Simulation summary

Formula; Symmetry; Theory; Result
Ca2CuGa3Zn4; P-4m2; r2SCAN; "electrons per atom (filled shells, Cu 3d) 9.8; band centre from the Fermi level (filled shells, Cu 3d) -2.94 eV; electrons per atom (filled shells, Zn 3d) 10; band centre from the Fermi level (filled shells, Zn 3d) -7.49 eV; electrons per atom (filled shells, Ga 4s) 1.6; band centre from the Fermi level (filled shells, Ga 4s) -6.43 eV"
Br5GaRb4; I4; r²SCAN+rVV10; "electrons per atom (filled shells, Rb 4p) 6.0; band centre from the valence band top (filled shells, Rb 4p) -9.86 eV; electrons per atom (filled shells, Ga 4s) 1.9; band centre from the valence band top (filled shells, Ga 4s) -2.88 eV; electrons per atom (filled shells, Ga 4p) 1.0; electrons per atom (filled shells, Br 4p) 5.7"
Al10La2Ni; I4/mmm; r2SCAN; "electrons per atom (filled shells, Al 3p) 2.2; band centre from the Fermi level (filled shells, Al 3p) -3.55 eV"
O5V2; C2/m; r2SCAN; "electrons per atom (filled shells, V 3d) 2.9; band centre from the valence band top (filled shells, V 3d) -3.25 eV; electrons per atom (filled shells, O 2p) 4.7; band centre from the valence band top (filled shells, O 2p) -2.34 eV"
Br8PuRb3Tl3; R-3m; r²SCAN+U; "electrons per atom (filled shells, Rb 4p) 6.0; band centre from the valence band top (filled shells, Rb 4p) -13.12 eV; electrons per atom (filled shells, Tl 6s) 1.9; band centre from the valence band top (filled shells, Tl 6s) -6.86 eV; electrons per atom (filled shells, Tl 6p) 0.7; electrons per atom (filled shells, Pu 6d) 1.0"
As2CaCu2; I4/mmm; r2SCAN; "electrons per atom (filled shells, Cu 3d) 9.7; band centre from the Fermi level (filled shells, Cu 3d) -3.48 eV; electrons per atom (filled shells, As 4s) 1.7; band centre from the Fermi level (filled shells, As 4s) -11.74 eV; electrons per atom (filled shells, As 4p) 4.2; band centre from the Fermi level (filled shells, As 4p) -3.99 eV"
Al4AuBa2Zn3; P-4m2; r2SCAN; "electrons per atom (filled shells, Al 3p) 2.9; band centre from the Fermi level (filled shells, Al 3p) -2.34 eV"
AsBa2CaO6; Fm-3m; r2SCAN; "electrons per atom (filled shells, O 2p) 5.1; band centre from the Fermi level (filled shells, O 2p) -1.91 eV"
Al2Ir2La; P4/nmm; r2SCAN; "electrons per atom (filled shells, Al 3p) 2.0; band centre from the Fermi level (filled shells, Al 3p) -3.49 eV"
Ag2F6Pb; P-1; r²SCAN+rVV10; "electrons per atom (filled shells, F 2p) 5.6; band centre from the valence band top (filled shells, F 2p) -3.29 eV"
O48Ru15Sr16; P-1; r2SCAN; "electrons per atom (filled shells, Ru 4d) 5.8; band centre from the Fermi level (filled shells, Ru 4d) -4.29 eV; electrons per atom (filled shells, O 2p) 5.0; band centre from the Fermi level (filled shells, O 2p) -4.13 eV"
ZrTiAuIn; P4mm; r2SCAN; "electrons per atom (filled shells, Zr 4d) 3.2; band centre from the Fermi level (filled shells, Zr 4d) -1.74 eV; electrons per atom (filled shells, Ti 3d) 2.9; band centre from the Fermi level (filled shells, Ti 3d) -1.56 eV; electrons per atom (filled shells, Au 5d) 9.5; band centre from the Fermi level (filled shells, Au 5d) -5.15 eV"
AlCo2Pr2; Immm; r2SCAN; "electrons per atom (filled shells, Pr 5d) 2.4; band centre from the Fermi level (filled shells, Pr 5d) -1.91 eV; electrons per atom (filled shells, Co 3d) 7.8; band centre from the Fermi level (filled shells, Co 3d) -2.05 eV; electrons per atom (filled shells, Al 3p) 2.4; band centre from the Fermi level (filled shells, Al 3p) -2.18 eV"
C10H10Cl2N6O; P-1; r²SCAN+rVV10; "electrons per atom (filled shells, C 2p) 2.7; band centre from the valence band top (filled shells, C 2p) -5.41 eV; electrons per atom (filled shells, H 1s) 0.6; band centre from the valence band top (filled shells, H 1s) -6.31 eV; electrons per atom (filled shells, O 2p) 4.7; band centre from the valence band top (filled shells, O 2p) -3.27 eV"
BSi3V5; P63/mcm; r2SCAN; "electrons per atom (filled shells, V 3d) 4.1; band centre from the Fermi level (filled shells, V 3d) -2.37 eV; electrons per atom (filled shells, Si 3p) 3.0; band centre from the Fermi level (filled shells, Si 3p) -4.00 eV; electrons per atom (filled shells, B 2p) 2.5; band centre from the Fermi level (filled shells, B 2p) -3.99 eV"
PPd2Pt2; Ccc2; r2SCAN; "electrons per atom (filled shells, Pd 4d) 9.2; band centre from the Fermi level (filled shells, Pd 4d) -2.80 eV; electrons per atom (filled shells, Pt 5d) 8.9; band centre from the Fermi level (filled shells, Pt 5d) -3.25 eV; electrons per atom (filled shells, P 3p) 3.4; band centre from the Fermi level (filled shells, P 3p) -5.84 eV"
Na3Ba7Rh2; Cmmm; r2SCAN; "electrons per atom (filled shells, Ba 5p) 6.0; band centre from the Fermi level (filled shells, Ba 5p) -14.32 eV; electrons per atom (filled shells, Rh 4d) 9.1; band centre from the Fermi level (filled shells, Rh 4d) -1.96 eV"
Ba2CoCu2O2S2; I4/mmm; r2SCAN; "electrons per atom (filled shells, Ba 5p) 5.9; band centre from the valence band top (filled shells, Ba 5p) -12.65 eV; electrons per atom (filled shells, Cu 3d) 9.8; band centre from the valence band top (filled shells, Cu 3d) -2.02 eV; electrons per atom (filled shells, Co 3d) 7.2; band centre from the valence band top (filled shells, Co 3d) -2.97 eV"
AgAu2GeTe4; I-42m; r²SCAN+rVV10; "electrons per atom (filled shells, Ge 4p) 2.4; electrons per atom (filled shells, Te 5s) 1.8; band centre from the Fermi level (filled shells, Te 5s) -11.64 eV; electrons per atom (filled shells, Te 5p) 4.4; band centre from the Fermi level (filled shells, Te 5p) -3.15 eV"
FeO6Sc2V; P1; r²SCAN+U; "electrons per atom (filled shells, Fe 3d) 6.1; band centre from the valence band top (filled shells, Fe 3d) -3.51 eV; electrons per atom (filled shells, Sc 3d) 1.2; band centre from the valence band top (filled shells, Sc 3d) -4.39 eV; electrons per atom (filled shells, V 3d) 2.9; band centre from the valence band top (filled shells, V 3d) -3.79 eV"
Na2Ni2NpTe4; C2/m; r²SCAN+rVV10; "electrons per atom (filled shells, Ni 3d) 8.8; band centre from the Fermi level (filled shells, Ni 3d) -1.87 eV; electrons per atom (filled shells, Np 6d) 2.4; electrons per atom (filled shells, Np 5f) 4.2; band centre from the Fermi level (filled shells, Np 5f) -0.84 eV; electrons per atom (filled shells, Te 5s) 1.7"
Cu3PtRh; C2/m; r2SCAN; "electrons per atom (filled shells, Rh 4d) 8.4; band centre from the Fermi level (filled shells, Rh 4d) -2.69 eV; electrons per atom (filled shells, Pt 5d) 9.0; band centre from the Fermi level (filled shells, Pt 5d) -3.69 eV; electrons per atom (filled shells, Cu 3d) 9.8; band centre from the Fermi level (filled shells, Cu 3d) -2.65 eV"
Ca3Pt4Y3; Amm2; r2SCAN; "electrons per atom (filled shells, Y 4d) 2.1; band centre from the Fermi level (filled shells, Y 4d) -2.61 eV; electrons per atom (filled shells, Pt 5d) 9.2; band centre from the Fermi level (filled shells, Pt 5d) -3.35 eV"
In6LaSc; P4/mmm; r2SCAN; "electrons per atom (filled shells, La 5d) 2.5; band centre from the Fermi level (filled shells, La 5d) -2.20 eV; electrons per atom (filled shells, La 4f) 0.1; band centre from the Fermi level (filled shells, La 4f) -1.12 eV; electrons per atom (filled shells, Sc 3d) 2.0; band centre from the Fermi level (filled shells, Sc 3d) -1.56 eV"